At the r²SCAN level, IrAl (CsCl prototype), Σ5 (310)[001] symmetric tilt GB, Si on Ir site (one Ir atom replaced by solute per 0.85 nm² of GB, 2.1 Å from the boundary plane) (remark: not checked against measurements) shows an E_seg relative to a substitutional site in bulk IrAl (negative if bound) of -0.88 eV.